Compound	Case	Method	Calculated Eg [eV]
Hf2Sn2S3Se5	2D sheet	PBE	0.87